DFT results

When interstitial magnesium diffusion in tetragonal magnesium gallium tin nitride (MgGa2SnN4) (I-42m, #121) (ion charge: 2, path: the easiest that leads in all three directions) is calculated with r2SCAN on a learned potential's paths, the migration energy for three-dimensional diffusion is 2.19 eV.
We ran r2SCAN on a learned potential's paths on nitrogen vacancy migration in monoclinic yttrium hafnium nitride (Y2Hf2N3) (C2/m, #12) (path: the easiest that leads in all three directions) and found that its migration energy for three-dimensional diffusion is 3.52 eV.
When gallium vacancy migration in wolframite-type GaTaO4 (ion charge: 3, path: the easiest that leads in all three directions) is calculated with r2SCAN on a learned potential's paths, the migration energy for three-dimensional diffusion is 3.25 eV.
We ran r2SCAN on a learned potential's paths on interstitial arsenic diffusion in orthorhombic zirconium cobalt arsenide (ZrCoAs) (Pnma, #62) (path: the easiest that leads in all three directions) and found that its migration energy for three-dimensional diffusion is 1.38 eV.
When boron vacancy migration in tetragonal yttrium boride (YB4) (P4/mbm, #127) (path: the easiest that leads in all three directions) is calculated with r2SCAN on a learned potential's paths, the migration energy for three-dimensional diffusion is 1.69 eV.
We ran r2SCAN on a learned potential's paths on interstitial zinc diffusion in rhombohedral ordered Cd0.2Zn0.8Se (R3m, #160) (ion charge: 2, path: the easiest that leads in all three directions) and found that its migration energy for three-dimensional diffusion is 1.54 eV.
We ran r2SCAN+rVV10 on a learned potential's paths on Ba migration by the interstitial mechanism in BaTe2 (I4/mcm) (charge: 2, path: the easiest that leads in all three directions) and found that its migration energy for three-dimensional diffusion is 1.01 eV.
When Se migration by the interstitial mechanism in CdZn7Se8 (F-43m) (path: the easiest that leads in all three directions) is calculated with r2SCAN on a learned potential's paths, the migration energy for three-dimensional diffusion is 0.15 eV.
When interstitial beryllium diffusion in tetragonal cadmium beryllium sulfide (Cd3BeS4) (I-42m, #121) (ion charge: 2, path: the easiest that leads in all three directions) is calculated with r2SCAN on a learned potential's paths, the migration energy for three-dimensional diffusion is 1.65 eV.
When antimony vacancy migration in rhombohedral Sb2Se3 (ion charge: 3, path: the easiest that leads in all three directions) is calculated with r2SCAN+rVV10 on a learned potential's paths, the migration energy for three-dimensional diffusion is 1.70 eV.
When cadmium vacancy migration in beta-CdP2 (ion charge: 2, path: the easiest that leads in all three directions) is calculated with r2SCAN on a learned potential's paths, the migration energy for three-dimensional diffusion is 1.34 eV.